Simulation summary

the transition state of the gas-phase protolysis CoCp2 + HCl → CoCpCl + CpH (doublet path) was studied in ωB97X-D3(BJ), where its H-C distance (forming bond) equals 1.12 Å and its H-C Mayer bond order (forming bond) equals 0.82.
the transition state of the gas-phase protolysis Ni(CH2CHCH2)Cp + HCOOH → Ni(HCOO)Cp + CH3CHCH2 (singlet path) was studied in ωB97X-D3(BJ) (remark: spin-contaminated), where its H-C distance (forming bond) equals 1.49 Å and its H-C Mayer bond order (forming bond) equals 0.45.
the gas-phase TS for protolytic formation of Si(CH$_3$)$_3$(OCHO) from Si(CH$_3$)$_4$ and HCOOH with release of CH$_4$ (singlet path) was studied in ωB97X-D3(BJ), where its H-C distance (forming bond) equals 1.29 Å and its H-C Mayer bond order (forming bond) equals 0.51.
the transition state of the gas-phase protolysis RhCp(CO)2 + HCOOH → Rh(HCOO)(CO)2 + CpH (singlet path) was studied in ωB97X-D3(BJ), where its H-C distance (forming bond) equals 1.42 Å and its H-C Mayer bond order (forming bond) equals 0.45.
the transition state of the gas-phase reaction Hf(CH3O)(MeCp)2(CH3) + SiH3OH → Hf(OSiH3)(CH3O)(MeCp)2 + CH4 (singlet path; second reactant: a molecular model of a lone silanol, in its smallest model; surface modeled: silica) was studied in ωB97X-D3(BJ), where its H-C distance (forming bond) equals 1.50 Å and its H-C Mayer bond order (forming bond) equals 0.32.
the transition state of the gas-phase protolysis Pt(MeCp)(CH3)3 + N2H4 → Pt(NH2NH)(MeCp)(CH3)2 + CH4 (singlet path) was studied in ωB97X-D3(BJ), where its H-C distance (forming bond) equals 1.40 Å and its H-C Mayer bond order (forming bond) equals 0.49.
Within ωB97X-D3(BJ), the pre-reaction complex of the gas-phase protolysis Ir(CH$_2$CHCH$_2$)(CO)$_3$ + HCOOH → Ir(HCOO)(CO)$_3$ + CH$_3$CHCH$_2$ (singlet) is found to have a H-C distance (bond that the reaction forms) of 3.33 Å and a H-C Mayer bond order (bond that the reaction forms) of 0.00.
an intermediate of the gas-phase protolysis CoCp2 + HI → CoCpI + CpH (doublet, whose only reacting bonds are the old Co-C and the new H-C) was studied in ωB97X-D3(BJ), where its H-C distance (bond that the reaction forms) equals 1.16 Å and its H-C Mayer bond order (bond that the reaction forms) equals 0.71.